First-principles data

CrB-type NiB, r²SCAN geometry, a < c < b setting; LAK; ρλ along the a axis at constant λ 14.3 ×10⁻¹⁶ Ω m²; product of bulk resistivity and electron mean free path for current along b, with constant mean free path 11.1 ×10⁻¹⁶ Ω m²; (ρ₀λ)_c, constant mean free path 8.75 ×10⁻¹⁶ Ω m²; resistivity-mean free path product ρλ in the constant-λ approximation (from the orientationally averaged conductivity) 10.9 ×10⁻¹⁶ Ω m²
InGaZnO4 (amorphous, low density, 5.24 g/cm³), In atom (bonded to 5 O; 3.52 Å from the defect) at interstitial H (charge -1; as H on metal; nearest metals Ga at 1.6 Å, Zn at 1.7 Å, In at 3.3 Å, Ga at 3.4 Å and In at 3.4 Å); r²SCAN (remark: not checked against measurements; a learned potential made the glass; usually not the lowest form at this charge; without the cell's charged background, about 0.2 eV higher per unit of positive charge; with the core hole its sign may differ); initial-state In 1s core-level shift (CLS) from the mean In binding energy in the defect-free film 0.13 eV; In 1s binding energy shift without final-state effects, relative to the same atom in the absence of the defect -0.01 eV
substrate-free HfO2 film 6 cation layers thick, cut parallel to the (110) plane of the tetragonal P42/nmc crystal, indexed with a = 3.6 Å, b = 3.6 Å, c = 5.2 Å, clean slab biaxially strained by +3%, symmetry fixed; r²SCAN on r²SCAN+rVV10 geometries (remark: not checked against measurements; keeps its phase only while its symmetry is held); surface energy per unit area (mean of both faces, relative to the equally strained crystal) 2.2 J m-2; excess energy over the strain-free bulk monoclinic polymorph (P21/c) 839.4 meV per cation; magnitude of the vacuum potential step across the slab 0.00 eV
an adatom of Mo on the S face on free-standing monolayer MoSSe (Janus 2H); HSE06 (remark: the same atoms are lower as another defect; not checked against measurements); formation energy for charge state q = 0, with μ_Mo from body-centered cubic Mo 4.35 eV